Calculated properties

compound & symmetry & system & method & remark & result \\
\hline
amorphous indium-zinc oxide (1:3 In:Zn) & - & Zn atom (bonded to 3 O at 1.88 to 1.92 Å), sample 6, generated by quenching, no defect introduced & LAK on r2SCAN geometries & such values missed their lab check; a learned potential made the glass & ⁶⁷Zn NQCC (C_Q) 56.0 MHz \\
AlN & P63mc & Be on Al's site at the threading mixed (a+c) dislocation, Burgers vector 1/3⟨11-23⟩, line along [0001], glide plane (1-100), lowest core structure found, one defect per 10.0 Å of line & r²SCAN & this method missed its lab check in Si; may not be converged with the cell's size & defect–dislocation binding energy at E_F = E_V + 0.9 eV, positive for attraction 2.36 eV; defect–dislocation binding energy at E_F = E_V + 3.58 eV, positive for attraction 2.09 eV \\
the second transition state in the aqueous cleavage of the In-P bond of In(OH)2(H2O)-PH2 (a cluster model of InP) by HF & - & 2 further explicit waters, etchant at 1 mol/L, a path on which the metal first binds the new group; at this point: In-F forms and In-O breaks & ωB97M-V/SMD//B3LYP-D4 & - & In-P Wiberg bond order (bond to the leaving group) 0.41; q_IAO(central In) 1.47 e; IAO-derived partial atomic charge on the P being displaced 0.19 e; forming-bond In–F Wiberg index 0.15 \\
β-Si3N4(0001) with 6.0 NH2 and 6.0 NH per nm² & - & etch step (*N)2(*NH)SiF + HF(g) + NH3(g) → (*N)(*NH)SiF2 + *NH + NH3(g) (HF breaking the Si-N back bond (to *N), with NH3 as the proton's relay), 1.50 nm² cell & rev-vdW-DF2//r2SCAN+rVV10 & r2SCAN+rVV10 missed its lab check on barriers; a higher saddle may lie on the way; the saddle covers only a later part of the step & activation barrier relative to the adsorbed state 1.29 eV; energy of the TS referenced to the separated reactants 0.12 eV \\
Si0.5Ge0.5(100)-(2×1), with one H on each dimer atom & - & etch step (*Ge)2(*SiH)Ge• + ClF3(g) → (*Ge)2(*SiH)GeF + ClF2(g) (the dangling bond taking F from ClF3), 1.22 nm² cell & r2SCAN+rVV10 & not checked against measurements; one random arrangement of the alloy; other bonds change too & reaction energy before product desorption (relative to isolated reactants) -5.11 eV \\
4H-CSi & - & complex formed by vanadium on the Si site and a vacancy on the Si sublattice, Si h site and Si k site, spin polarization 0 μB at q=+1, 1 μB at q=0, metastable atomic arrangement at q=+1 & DD-r2SCAN & the same atoms are lower as another defect; the spin is unsure; may be a broken-symmetry spin state; such barriers missed their lab check, and real ones can be far lower & classical hole-capture energy barrier from the crossing of the configuration-coordinate curves, initial charge 0 0.00 eV; Marcus hole-capture barrier, q = 0 0.00 eV \\
Ru(0001)-(2×2) with 0.25 ML of O in hcp sites & - & surface Ru atom (bonded to 9 Ru, and to C of the adsorbate; 1.1 Å below the adsorbate-free surface's top heavy atom) beside intact adsorbed CpH, adsorbate coverage of 0.99 per nm² & r2SCAN+rVV10 & a bond of the surface opens & d_min(Ru–Ru) 2.59 Å; longest Ru–Ru bond length 2.76 Å; Ru–C bond length to the adsorbate 2.18 Å \\
amorphous 2:3:1 indium-gallium-zinc oxide & - & Ga atom (bonded to 5 O; to 4 O without the defect; 3.92 Å from the defect) at interstitial H (charge -1; as a hydroxyl; nearest metals Zn at 2.3 Å, Zn at 2.4 Å, In at 2.6 Å, Ga at 2.6 Å and Ga at 2.7 Å) & HSE06 on r2SCAN geometries & such values missed their lab check; a learned potential made the glass; metals trap two of the electrons, and in HSE06 such forms are almost never as stable as charge +1; includes a lasting rearrangement of the glass; the sign means little, as η is near 1 & C_Q(⁷¹Ga) -16.3 MHz \\
amorphous indium-zinc oxide (5:1 In:Zn) & - & O atom (of a hydroxyl; neighbours In at 2.23 Å (which has 6 O), In at 2.26 Å (5 O), In at 2.28 Å (5 O); H at 0.984 Å; 0.98 Å from the defect) at interstitial H (charge +1; as a hydroxyl; nearest metals In at 2.4 Å, In at 2.6 Å, Zn at 2.8 Å, In at 2.8 Å and In at 2.8 Å), 1 eV smearing, energy calibration from the experimental ZnO peak position & r2SCAN with a full core hole & not checked against measurements; a learned potential made the glass & cross section at the 1st of 2 maxima in the O K-edge NEXAFS spectrum 1.35 Mb; maximum cross-section σ_max of O K-edge absorption peak 2 of 2 0.90 Mb \\
reaction NiCl2(g) + SiH(CH3)3(g) → Ni(s) + SiCl(CH3)3(g) + HCl(g) & - & - & rev-vdW-DF2 & this method missed its lab check, putting depositions too far uphill & reaction energy from total electronic energies -2.46 eV; reaction Gibbs energy at 200 °C with all gaseous species at partial pressures of 1 bar -2.25 eV; reaction Gibbs energy at 300 °C with all gaseous species at partial pressures of 1 bar -2.20 eV; reaction Gibbs energy at 400 °C with all gaseous species at partial pressures of 1 bar -2.16 eV \\
Ir & Fm-3m & Mo randomly substituted for Ir, 2.9 for every 100 atomic sites of the perfect crystal & LDA on PBEsol geometries & - & N(E_F) 0.87 states/(eV atom) \\
Nb3Al & Pm-3n & free-standing 1.01 nm thick (110) film, 11 atomic layers, both faces Nb-terminated and cut 0.92 Å above the next Al layer & PBEsol on rescaled r2SCAN geometries & functionals differ widely on its moments & maximum atomic magnetic moment 0.00 Bohr magnetons \\
CV & Fm-3m & (110) face, 16.1 Å thick slab, stepped cut, 4.14 × 5.86 Å surface cell, topmost C atom & r²SCAN & r2SCAN probably overstates the clean faces' magnetism; the slab has begun to turn into another phase & partial charge from Bader analysis -1.45 e; d_min(C-V) 2.049 Å \\
initially bare Mo(100), after adsorbing 20.2 H per nm² & - & 0.79 nm² cell & r2SCAN+rVV10 & r2SCAN+rVV10's magnetism here may be an artefact; this method missed its lab check on level shifts & surface work function 5.38 eV; Δφ vs. the unmodified surface 1.23 eV \\
HfN & Fm-3m & free-standing 0.43 nm diameter [111] nanowire, 10 atoms per repeat, as Hf5N5 & r²SCAN & magnetic here, unlike the bulk, perhaps spuriously; not relaxed again in its lowest spin state & mean relative bond-length change Δd/d_0 on relaxing the ideal bulk-truncated structure -9.9 %; maximum transverse internuclear separation d_max in the wire 3.4 Å \\
α-Al2O3 & R-3c & Ta on the Al site (TaAl), total magnetic moment 1 μB for q = +1 and 2 μB for q = 0 & HISS & such values missed their lab check & vertical emission energy for recombination of a conduction band electron with the defect in charge state +1 2.08 eV; E_opt (vertical), electron photoionization to the conduction band from charge 0 4.53 eV; photon energy of vertical emission on hole capture at charge 0, if radiative 4.91 eV; Franck-Condon photoionization energy for hole release from charge +1 7.36 eV \\
dangling bond of N3≡Ga• type near the SiO2 interface with both polar faces of Al0.25Ga0.75N & - & 0.6 Å into the Al0.25Ga0.75N from interface 1, the metal face, (0001), of Al0.25Ga0.75N against SiO2, total charge 0, reaction: among the atoms of Ga• + NH3, a step that breaks N-H and forms Ga-H & RPBE & one path at one site in one model; not checked against measurements & E_IS − E(DB⁰) − E(NH3, gas) -0.20 eV; E_FS − E(DB⁰) − E(NH3, gas) 1.17 eV \\
gas-phase dissociative electron attachment e⁻ + TiPh(OMe)3 → Ti(OMe)3⁻ + Ph & - & - & r2SCAN-D4//ωB97X-D3(BJ) & not checked against measurements & 0 K thermochemical threshold energy 2.90 eV \\
adsorbed SiH2I2 on the Si-terminated CoSi2(111) slab with a preadsorbed iPr-amd coverage of 1.3 nm⁻² & - & 1.49 nm² cell, iPr-amd: N,N'-diisopropylacetamidinate & rev-vdW-DF2 & this method missed its lab check on clean surfaces; the clean surface's cell may differ in width & change in E_ads with respect to the pristine surface (positive = less strongly bound) 0.00 eV \\
oxygen interstitial near the heterointerface of an amorphous HfO2 film on amorphous InGa3Zn2O8 & - & distance to interface 2 = 3.4 Å, in a-HfO2, local coordination 2 Hf + 1 O at q = +2, 3 Hf at q = -2 & HSE06 & one site in one model & net spin polarization N↑ − N↓ in charge state 0 0.00 Bohr magnetons; nearest-neighbour distance of the O atom (O–O), q = 0 1.458 Å; IAO charge on the oxygen atom (q = 0) -0.42 e \\
amorphous 3:1:1 indium-gallium-zinc oxide & - & In atom (bonded to 6 O; 3.36 Å from the defect) at an O vacancy holding two H (charge +2; as one H on metal and a hydroxyl; the missing O was bonded to 1 In and 2 Ga; nearest metals Ga at 1.9 Å, Ga at 2.2 Å, In at 2.8 Å, In at 3.4 Å and In at 3.5 Å) & r²SCAN & such values missed their lab check, which had only other elements; a learned potential made the glass & ¹¹⁵In NQCC (C_Q) 156 MHz; η_Q 0.74 \\
anatase TiO2 supercell of 16 formula units with 1 Al and 1 V substituting for Ti & - & most stable configuration found, fully relaxed, Pm symmetry, ideal anatase axes, a ≤ b & PBEsol & not checked against measurements & cell parameter a 3.756 Å; unit-cell dimension b 3.761 Å; length of lattice vector c 9.510 Å; cell volume divided by the number of formula units 33.58 Å³; maximum lattice angle deviation from 90° 0.2 ° \\
F in-diffusion at θ-CuAl2(001) (Al termination) & - & initial state: most stable surface site, final state: most stable subsurface site down to 2.15 Å, moving atom: the most weakly adsorbed of 4 F per cell (5.5 nm⁻²), others remain adsorbed & BEEF-vdW on rescaled rev-vdW-DF2 geometries & not checked against measurements; the saddle leads to a state with another adatom moved & energy barrier for the entire pathway, neglecting zero-point vibrational energy 1.89 eV \\
2H-MoS2 (P63/mmc) with Nb on 3.12% of the Mo sites (5.8×10²⁰ cm⁻³) & - & bulk layered crystal, periodic array of neutral dopants, at the undoped r2SCAN+rVV10 lattice, no spin-orbit coupling & LAK on r2SCAN+rVV10 geometries & not checked against measurements & hole–dopant scattering potential (rms matrix element × cell volume) for states 0.57 Å⁻¹ apart and 0.48 eV from the band edge 86 eV Å³ \\
Al3Sc & Pm-3m & L1_2, 8 GPa constant pressure, tensile load along [111], other stress components relaxed, stress and strain referenced to the state under pressure & r²SCAN & - & d(Al–Al) (most elongated Al–Al bond, tensile strain ε = 0%) 2.817 Å; d(Al–Al) (most elongated Al–Al bond, tensile strain ε = 1%) 2.835 Å; d(Al–Al) (most elongated Al–Al bond, tensile strain ε = 2.5%) 2.861 Å; d(Al–Al) (most elongated Al–Al bond, tensile strain ε = 5%) 2.906 Å; d(Al–Al) (most elongated Al–Al bond, tensile strain ε = 7.5%) 2.951 Å; d(Al–Al) (most elongated Al–Al bond, tensile strain ε = 10%) 2.997 Å \\
diamond cubic Si & Fd-3m & In on Si's site next to interstitial Fe, net spin 4 μB at charge +1 and 3 μB at charge 0 & HSE06 & - & donor level (+/0) above E_v 0.17 eV; donor level (+/0) below E_c 0.97 eV \\
c-In2O3 & - & Hf–N complex (HfIn–NO), charge 0, on the In site with 6 O at 2.13 to 2.23 Å, atom: N with 1 Hf at 2.07 Å and 3 In at 2.13 to 2.20 Å, part of the defect & r2SCAN ΔSCF & such values missed their lab check & N 1s core-level shift with respect to N_O in the -1 charge state 0.42 eV; initial-state component of the N 1s XPS chemical shift, referenced to nitrogen substituting for oxygen in the -1 charge state 0.29 eV; final-state screening term in ΔE_B(N 1s) relative to N_O(q = -1) 0.13 eV \\
amorphous Al2O3 film on a β-Ga2O3(-201) substrate & - & O atom (bonded to 1 H at 0.97 Å and 3 Al at 1.97 to 2.02 Å; bonded to the added H; 0.9 Å into the amorphous Al2O3 from the interface) at interstitial H (charge +1; 0.5 Å into the amorphous Al2O3 from the interface) in a stack & HSE06 & one small model of the interface; the glass has partly ordered & ground-state intrinsic atomic orbital (IAO) charge on the oxygen atom -0.72 e \\
Ru36Ta24N40 (amorphous) & - & quenched from the melt & PBEsol & its elements have begun to separate, so it may depend on the cell's size; a learned potential made the glass & typical Ta–Ta NN distance 3.09 Å; typical interatomic distance from tantalum to the closest ruthenium 2.68 Å; typical interatomic distance from tantalum to the closest nitrogen 2.01 Å; typical Ru–Ru NN distance 2.55 Å; typical interatomic distance from ruthenium to the closest nitrogen 2.02 Å; typical N–N NN distance 2.67 Å \\
amorphous gallium-zinc oxide (1:5 Ga:Zn) & - & O atom (neighbours Zn at 1.94 Å (which has 4 O), Zn at 1.96 Å (3 O), Zn at 1.99 Å (4 O), Zn at 1.99 Å (4 O); 2.91 Å from the defect) at an O vacancy holding one H (charge 0; as H on metal; the missing O was bonded to 4 Zn; nearest metals Zn at 2.0 Å, Zn at 2.0 Å, Zn at 2.1 Å, Zn at 2.3 Å and Zn at 3.5 Å) & LAK on r2SCAN geometries & not checked against measurements; a learned potential made the glass; it may ionize in a larger cell; this form is never the stable one in HSE06 & ¹⁷O a_iso -53.9 MHz; oxygen-17 principal hyperfine parameter A of smallest magnitude -47.6 MHz; principal ¹⁷O hyperfine coupling constant of intermediate magnitude -47.8 MHz; oxygen-17 principal hyperfine parameter A of largest magnitude -66.2 MHz \\
substitutional N on an O site near the amorphous SiO2/amorphous InGaZnO4 interface & - & mixed In/Si/Zn coordination (1/1/1), 0.3 Å inside a-SiO2 from interface 1 & HSE06 & one site in one model; a metastable level; includes a wider rearrangement of the stack; not converged with the cell's size; this method missed its lab check; includes rebonding & vertical transition level relative to the a-InGaZnO4 valence band maximum, q = +1 → +2 -0.12 eV; energy gained by relaxing the defect in charge state +2 from the geometry of charge state +1 1.45 eV; total mass-weighted displacement, +2/+1 19.7 amu^½ Å \\
180° polarization domain wall on the (010) plane of orthorhombic ZrO2 (space group No. 29, Pca2_1) & - & with the tetragonal pattern reversed and the polar layers in register, which is locally Pbca & HSE06 on r2SCAN+rVV10 geometries & not checked against measurements & domain wall formation energy per unit area -3.7 mJ/m² \\